[HSE06 hybrid DFT] Th2ONTe2 (space group Immm): calculated smallest direct gap = 0.55 eV